orthorhombic Hf4O4TeS3 [Amm2] by rev-vdW-DF2 → energy per atom referenced to the I4mm-ordered phase with 57% unlike pairs 1.320 meV per atom